Simulation summary

We ran transition-state theory on HSE06-D3(BJ)//r2SCAN+rVV10 on the reaction Mo(CO)6 → Mo(CO)5* + CO at a full inhibitor layer of hexafluoroacetylacetone (enol) (bound by Hhfac + NH2* → C5HO2F6* + NH3; 1.7 per nm²), less one molecule per cell, on amorphous Si₃N₄ surface with 4.3 NH₂ nm⁻² and 4.3 NH nm⁻² (lateral cell area 1.16 nm², under 10 Pa of gas) (remark: not checked against measurements; its edge-sharing tetrahedra may be unusually reactive; one patch of a glass that a learned potential made; the slab has a lower form; with estimated vibrations) and found that its log10 of the forward rate constant from the adsorbed state (s⁻¹) at 250 °C is -2.6.
When the reaction O-H* + Hf(MeCp)2Me(OMe) → O-Hf(MeCp)2(OMe)* + CH4 (Hf(MeCp)2Me(OMe) = methoxo(methyl)bis(methylcyclopentadienyl)hafnium) at a full inhibitor layer of (dimethylamino)trimethylsilane (bound by SiMe3(NMe2) + H* → SiC3H9* + C2H7N; 2.8 per nm²) on amorphous SiO₂ surface with an OH density of 4.1 nm⁻² (lateral cell area 1.45 nm², under 10 Pa of gas) is calculated with transition-state theory on HSE06-D3(BJ)//r2SCAN+rVV10 (remark: not checked against measurements; a structure isn't fully relaxed; from a constrained structure, not a true saddle; one patch of a glass that a learned potential made; the slab has a lower form; with estimated vibrations), the log10 of the forward rate constant from the adsorbed state (s⁻¹) at 250 °C is -24.0.
When the reaction Mo(cht)(CO)3 → Mo(cht)(CO)2* + CO* (Mo(cht)(CO)3 = tricarbonyl(cycloheptatriene)molybdenum) at a full inhibitor layer of acetylacetone (enol) (bound by Hacac → C5H7O2* + ½ H2; 3.3 per nm²) on bare Mo(110) (1.54 nm² cell, gas at 10 Pa) is calculated with transition-state theory on rev-vdW-DF2//r2SCAN+rVV10 (remark: not checked against measurements; from a constrained structure, not a true saddle; with estimated vibrations), the log10 of the forward rate constant from the adsorbed state (s⁻¹) at 250 °C is -26.3.
When the reaction O-H* + Hf(MeCp)2Me(OMe) → O-Hf(MeCp)2(OMe)* + CH4 (Hf(MeCp)2Me(OMe) = methoxo(methyl)bis(methylcyclopentadienyl)hafnium) at a full inhibitor layer of acetic acid (bound by AcOH + OH* → C2H3O2* + H2O; 6.7 per nm²), less one molecule per cell, on amorphous HfO₂ surface with an OH density of 6.7 nm⁻² (lateral cell area 1.19 nm², under 10 Pa of gas) is calculated with transition-state theory on rev-vdW-DF2//r2SCAN+rVV10 (remark: not checked against measurements; a lower path may exist; a spectator ligand has slipped on or left its metal; a surface atom is drawn up, over an unknown barrier; an unconfirmed saddle; one patch of a glass that a learned potential made; with estimated vibrations), the log10 of the forward rate constant from the adsorbed state (s⁻¹) at 250 °C is -7.0.
We ran transition-state theory on rev-vdW-DF2//r2SCAN+rVV10 on the reaction Ru(tmm)(CO)3 → Ru(tmm)(CO)2* + CO (Ru(tmm)(CO)3 = tricarbonyl(trimethylenemethane)ruthenium) at a full inhibitor layer of butylphosphonic acid (bound by BuPO3H2 + OH* → PC4H10O3* + H2O; 4.5 per nm²) on hydroxylated monoclinic ZrO2(-111), with 4.5 bridging OH per nm² (1.33 nm² cell, gas at 10 Pa) (remark: not checked against measurements; a surface atom is drawn up, over an unknown barrier; from a constrained structure, not a true saddle; the reference layer relaxed to a lower form; with estimated vibrations) and found that its log10 of the forward rate constant from the adsorbed state (s⁻¹) at 250 °C is -71.9.
When the reaction Si-H* + Ru(tmm)(CO)3 → Si-Ru(CO)3(tmm·H)* (Ru(tmm)(CO)3 = tricarbonyl(trimethylenemethane)ruthenium) at a full inhibitor layer of butylphosphonic acid (bound by BuPO3H2 + H* → PC4H10O3* + H2; 5.1 per nm²) on H-terminated Si(100)-(2×1), one H per surface dimer atom (lateral cell area 1.18 nm², under 10 Pa of gas) is calculated with transition-state theory on optB88-vdW//r2SCAN+rVV10 (remark: not checked against measurements; a surface atom is drawn up, over an unknown barrier; from a constrained structure, not a true saddle; its electronic state is in doubt; other bonds change too; with estimated vibrations), the log10 of the forward rate constant from the adsorbed state (s⁻¹) at 250 °C is -42.9.
When the reaction Hacac → acac* + H* (by O-H scission; Hacac = acetylacetone (enol)) on amorphous Al₂O₃ surface with an OH density of 7.2 nm⁻² (lateral cell area 1.11 nm², under 10 Pa of gas) is calculated with transition-state theory on HSE06-D3(BJ)//r2SCAN+rVV10 (remark: r2SCAN+rVV10 missed its lab check on sticking probabilities; a lower path may exist; one patch of a glass that a learned potential made; the slab has a lower form; with estimated vibrations), the log10 of the forward rate constant from the adsorbed state (s⁻¹) at 250 °C is 2.7.
We ran transition-state theory on optB88-vdW//r2SCAN+rVV10 on the reaction butanal → C4H7O* + H* (by C-H scission) on TiN(111) terminated by a full O overlayer where the next N plane would sit, with one H per three O (lateral cell area 0.93 nm², under 10 Pa of gas) (remark: r2SCAN+rVV10 missed its lab check on sticking probabilities; a lower path may exist; with estimated vibrations) and found that its log10 of the forward rate constant from the adsorbed state (s⁻¹) at 250 °C is -21.0.
We ran transition-state theory on HSE06-D3(BJ)//r2SCAN+rVV10 on the reaction O-[C5H13O2Si]* + MoO2Cl2 → O-MoO2Cl* + [C5H13O2Si]Cl at a full inhibitor layer of trimethoxy(propyl)silane (bound by Si(nPr)(OMe)3 + H* → SiC5H13O2* + CH4O; 1.6 per nm²), less one molecule per cell, on amorphous Ta₂O₅ surface with an OH density of 4.7 nm⁻² (lateral cell area 1.27 nm², under 10 Pa of gas) (remark: not checked against measurements; an unconfirmed saddle; one patch of a glass that a learned potential made; the slab has a lower form; with estimated vibrations) and found that its log10 of the forward rate constant from the adsorbed state (s⁻¹) at 400 °C is -2.7.
When the reaction RuCpEt(CO)2 → Ru(C5H5)Et(CO)* + CO* (RuCpEt(CO)2 = dicarbonyl(cyclopentadienyl)(ethyl)ruthenium) at a full inhibitor layer of acetic acid (bound by AcOH → C2H3O2* + ½ H2; 7.6 per nm²) on clean Ru(0001) (lateral cell area 1.57 nm², under 10 Pa of gas) is calculated with transition-state theory on rev-vdW-DF2//r2SCAN+rVV10 (remark: not checked against measurements; a surface atom is drawn up, over an unknown barrier; from a constrained structure, not a true saddle; the top may be a constrained point on the way into the layer; with estimated vibrations), the log10 of the forward rate constant from the adsorbed state (s⁻¹) at 250 °C is -37.2.
We ran transition-state theory on rev-vdW-DF2//r2SCAN+rVV10 on the reaction Ru(EtCp)2 → Ru(EtCp)* + EtCp* (Ru(EtCp)2 = bis(ethylcyclopentadienyl)ruthenium) at a full inhibitor layer of acetic acid (bound by AcOH → C2H3O2* + ½ H2; 6.7 per nm²), less one molecule per cell, on clean Cu(111) (lateral cell area 1.48 nm², under 10 Pa of gas) (remark: not checked against measurements; an unconfirmed saddle; the inhibitors move aside, over an unknown barrier; with estimated vibrations) and found that its log10 of the forward rate constant from the adsorbed state (s⁻¹) at 250 °C is -20.7.
When the reaction [C8H20NSi]* + HfCl4 → Cl* + [C8H20NSi]HfCl3* at a full inhibitor layer of butyl(dimethylamino)dimethylsilane (bound by SiMe2(nBu)(NMe2) → SiC8H20N* + ½ H2; 2.0 per nm²), less one molecule per cell, on clean W(110) (lateral cell area 1.48 nm², under 10 Pa of gas) is calculated with transition-state theory on rev-vdW-DF2//r2SCAN+rVV10 (remark: not checked against measurements; from a constrained structure, not a true saddle; with estimated vibrations), the log10 of the forward rate constant from the adsorbed state (s⁻¹) at 250 °C is 1.4.
We ran transition-state theory on rev-vdW-DF2//r2SCAN+rVV10 on the reaction O-H* + MoCl5 → O-MoCl4* + HCl at a full inhibitor layer of butanethiol (bound by BuSH + OH* → C4H9S* + H2O; 2.7 per nm²) on amorphous TiO₂ surface with an OH density of 4.1 nm⁻² (lateral cell area 1.46 nm², under 10 Pa of gas) (remark: not checked against measurements; a lower path may exist; an unconfirmed saddle; one patch of a glass that a learned potential made; with estimated vibrations) and found that its log10 of the forward rate constant from the adsorbed state (s⁻¹) at 400 °C is 2.4.